First-principles data

Within r2SCAN, Sr2Rh3Cu (space group R-3m, no. 166) is found to have a density ρ of 8.07 g/cc, an energy relative to the most stable decomposition products of -6 meV atom⁻¹, a cohesive energy (E_coh) of 4.22 eV atom⁻¹ and a total density of states (TDOS) at E_F of 0.60 per eV per atom.
Within r2SCAN, TiMoGaC (space group P-3m1, no. 164) is found to have a density ρ of 7.00 g/cc, an energy relative to the most stable decomposition products of 68 meV atom⁻¹, a cohesive energy (E_coh) of 5.71 eV atom⁻¹ and a total density of states (TDOS) at E_F of 0.27 per eV per atom.
SrCuZnAs2 (space group P3m1, no. 156) (spin polarisation off) was studied in r2SCAN+rVV10, where its density ρ equals 5.75 g/cc, its cohesive energy (E_coh) equals 3.41 eV atom⁻¹ and its total density of states (TDOS) at E_F equals 0.403 per eV per atom.
Within r2SCAN, Mn2Ti3O8 (space group P4332, no. 212) is found to have a density ρ of 4.11 g/cc, an energy relative to the most stable decomposition products of 18 meV atom⁻¹ and a cohesive energy (E_coh) of 6.25 eV atom⁻¹.
Within r2SCAN, SrHCl (strontium hydride chloride) (space group P4/nmm, no. 129) is found to have a density ρ of 3.51 g/cc, an energy relative to the most stable decomposition products of -49 meV atom⁻¹ and a cohesive energy (E_coh) of 3.63 eV atom⁻¹. In the lab, it shows a density of 3.52 g/cm³ (PbFCl type).
Cu7Zn4Ge (space group P-1, no. 2) was studied in r2SCAN, where its density ρ equals 8.67 g/cc, its energy relative to the most stable decomposition products equals 39 meV atom⁻¹, its cohesive energy (E_coh) equals 3.13 eV atom⁻¹ and its total density of states (TDOS) at E_F equals 0.24 per eV per atom.
HgInPSe (space group Pmn21) was studied in r2SCAN, where its density ρ equals 6.46 g/cc, its energy relative to the most stable decomposition products equals 16 meV atom⁻¹ and its cohesive energy (E_coh) equals 2.53 eV atom⁻¹.
Within r2SCAN, Mg5AgGa2 (space group I4/mcm) is found to have a density ρ of 3.87 g/cc, an energy relative to the most stable decomposition products of 43 meV atom⁻¹, a cohesive energy (E_coh) of 2.26 eV atom⁻¹ and a total density of states (TDOS) at E_F of 0.37 per eV per atom.
BaRh2P2 (space group I4/mmm) was studied in r2SCAN, where its density ρ equals 6.78 g/cc, its energy relative to the most stable decomposition products equals -95 meV atom⁻¹, its cohesive energy (E_coh) equals 5.04 eV atom⁻¹ and its total density of states (TDOS) at E_F equals 0.66 per eV per atom.
Fe2Co2Al7 (space group R-3m, no. 166) was studied in r2SCAN, where its density ρ equals 4.24 g/cc, its energy relative to the most stable decomposition products equals 229 meV atom⁻¹, its cohesive energy (E_coh) equals 4.12 eV atom⁻¹ and its total density of states (TDOS) at E_F equals 0.50 per eV per atom.
Within r2SCAN+rVV10, In2TeS2 (space group I41md, no. 109) is found to have a density ρ of 4.52 g/cc, an energy relative to the most stable decomposition products of 35 meV atom⁻¹ and a cohesive energy (E_coh) of 3.41 eV atom⁻¹.
Within r2SCAN, Li6Zr2O7 (space group C2/c, no. 15) is found to have a density ρ of 3.57 g/cc, an energy relative to the most stable decomposition products of -13 meV atom⁻¹ and a cohesive energy (E_coh) of 5.48 eV atom⁻¹.
Within r2SCAN, Cr4GeS8 (space group F-43m, no. 216) is found to have a density ρ of 3.71 g/cc, an energy relative to the most stable decomposition products of 19 meV atom⁻¹ and a cohesive energy (E_coh) of 4.07 eV atom⁻¹.
(NH4)2NaInF6 (space group Fm-3m, no. 225) was studied in r2SCAN+rVV10, where its density ρ equals 3.10 g/cc, its energy relative to the most stable decomposition products equals 0 meV atom⁻¹ and its cohesive energy (E_coh) equals 3.69 eV atom⁻¹.
Within r2SCAN, NaNdPdO3 (space group C2/m, no. 12) is found to have a density ρ of 6.45 g/cc and an energy relative to the most stable decomposition products of 40 meV atom⁻¹.
Within r2SCAN, half-Heusler ZrIrSb is found to have a density ρ of 10.61 g/cc, an energy relative to the most stable decomposition products of -350 meV atom⁻¹ and a cohesive energy (E_coh) of 6.23 eV atom⁻¹.
IrCuAl2 (space group Cmme, no. 67) was studied in r2SCAN+rVV10, where its density ρ equals 9.74 g/cc, its energy relative to the most stable decomposition products equals -44 meV atom⁻¹, its cohesive energy (E_coh) equals 5.51 eV atom⁻¹ and its total density of states (TDOS) at E_F equals 0.08 per eV per atom.
Within r2SCAN+D4, ZrNb2Te6 (space group P-31m, no. 162) (spin polarisation off) is found to have a density ρ of 6.76 g/cc and a total density of states (TDOS) at E_F of 0.634 per eV per atom.
Within r2SCAN, Fe2RhPt4Cu (space group P4mm, no. 99) is found to have a density ρ of 15.69 g/cc, an energy relative to the most stable decomposition products of 67 meV atom⁻¹, a cohesive energy (E_coh) of 5.41 eV atom⁻¹ and a total density of states (TDOS) at E_F of 0.57 per eV per atom.
Within r2SCAN+rVV10, Bi24TcAs7S48 (space group P1, no. 1) is found to have a density ρ of 5.93 g/cc, an energy relative to the most stable decomposition products of 58 meV atom⁻¹ and a cohesive energy (E_coh) of 3.31 eV atom⁻¹.
SrAl4O7 (space group C2/c) was studied in r2SCAN, where its density ρ equals 3.25 g/cc, its energy relative to the most stable decomposition products equals 12 meV atom⁻¹ and its cohesive energy (E_coh) equals 6.32 eV atom⁻¹. Experiment gives SrAl4O7 (β, orthorhombic, Cmme) a density of 4.84 g/cm³ (single crystal, X-ray density, phase prepared at high pressure).
Within r2SCAN, Cu16Fe8CrSi7Se32 (space group C2, no. 5) is found to have a density ρ of 5.22 g/cc and a cohesive energy (E_coh) of 3.76 eV atom⁻¹.
Within r2SCAN, Li3GaF6 (trilithium hexafluorogallate) (space group R3, no. 146) is found to have a density ρ of 3.54 g/cc, an energy relative to the most stable decomposition products of -17 meV atom⁻¹ and a cohesive energy (E_coh) of 4.38 eV atom⁻¹.
Within r2SCAN, Y5Ge6 (space group Cmmm, no. 65) is found to have a density ρ of 5.95 g/cc, an energy relative to the most stable decomposition products of 45 meV atom⁻¹, a cohesive energy (E_coh) of 4.85 eV atom⁻¹ and a total density of states (TDOS) at E_F of 0.38 per eV per atom.
Within r2SCAN, NpGa3 (space group Pm-3m, no. 221) is found to have a density ρ of 9.57 g/cc, an energy relative to the most stable decomposition products of 57 meV atom⁻¹, a cohesive energy (E_coh) of 3.65 eV atom⁻¹ and a total density of states (TDOS) at E_F of 0.49 per eV per atom.
Within r2SCAN+rVV10, Hg3ZnTe4 (space group I-42m) is found to have a density ρ of 7.43 g/cc, an energy relative to the most stable decomposition products of 4 meV atom⁻¹ and a cohesive energy (E_coh) of 1.99 eV atom⁻¹.
Ba19In9N9 (space group C2/m) was studied in r2SCAN+rVV10, where its density ρ equals 5.53 g/cc, its energy relative to the most stable decomposition products equals 8 meV atom⁻¹, its cohesive energy (E_coh) equals 3.62 eV atom⁻¹ and its total density of states (TDOS) at E_F equals 0.31 per eV per atom.
ScZrSn (space group P4/nmm, no. 129) was studied in r2SCAN, where its density ρ equals 6.13 g/cc, its energy relative to the most stable decomposition products equals 72 meV atom⁻¹, its cohesive energy (E_coh) equals 4.88 eV atom⁻¹ and its total density of states (TDOS) at E_F equals 0.54 per eV per atom.
RhZr4N3 (space group P63/mmc, no. 194) was studied in r2SCAN, where its density ρ equals 7.74 g/cc, its cohesive energy (E_coh) equals 6.89 eV atom⁻¹ and its total density of states (TDOS) at E_F equals 0.522 per eV per atom.
Within r2SCAN, Ca7GeRu16O48 (space group P31m, no. 157) is found to have a density ρ of 5.03 g/cc, an energy relative to the most stable decomposition products of 49 meV atom⁻¹ and a cohesive energy (E_coh) of 5.13 eV atom⁻¹.
Ba2NdAlO5 (space group P21, no. 4) was studied in r2SCAN+rVV10, where its density ρ equals 5.89 g/cc and its energy relative to the most stable decomposition products equals 13 meV atom⁻¹.
Within r2SCAN, K3SbS4 (space group Cmc21) is found to have a density ρ of 2.59 g/cc, an energy relative to the most stable decomposition products of -42 meV atom⁻¹ and a cohesive energy (E_coh) of 3.19 eV atom⁻¹.